First-principles data

With r2SCAN+rVV10//rev-vdW-DF2, we obtain for an overlayer of CH on the N-terminated (10-11) surface of ε-TaN (1.12 nm² cell) (remark: not checked against measurements) a mean formation energy per adsorbate (10.7 per nm², against CH4(g) and H2(g)) of 1.88 eV. With optB88-vdW//rev-vdW-DF2, we obtain for an adlayer of NH2 on Co/Si-terminated CoSi(100) (1.17 nm² cell) (remark: not checked against measurements; the surface itself rearranges) a mean formation energy per adsorbate (8.5 per nm², against NH3(g) and H2(g)) of -0.47 eV, a mean formation energy per adsorbate (10.2 per nm², against NH3(g) and H2(g)) of -0.40 eV, a mean formation energy per adsorbate (11.1 per nm², against NH3(g) and H2(g)) of -0.32 eV, a mean formation energy per adsorbate (11.9 per nm², against NH3(g) and H2(g)) of -0.22 eV and a mean formation energy per adsorbate (15.4 per nm², against NH3(g) and H2(g)) of 0.21 eV.